Calculated properties

## PdAu$_{2}$Sn$_{6}$ [No. 12]
DFT (r2SCAN) results
density of states within about 0.2 eV of the Fermi energy: 0.378 states/eV per atom

## Cd$_{5}$HgTe$_{6}$ [No. 5]
MACE-MPA-0 (machine-learned potential) results
E$_{form}$: -0.44 eV per atom

## Fr$_{5}$HF$_{4}$ [No. 87]
hybrid DFT (HSE06) results
E$_{form}$: -2.10 eV per atom

## V$_{4}$Al$_{3}$(100) surface [No. 139], film thickness 7.8 Å
DFT (r2SCAN) results
work function φ: 3.58 eV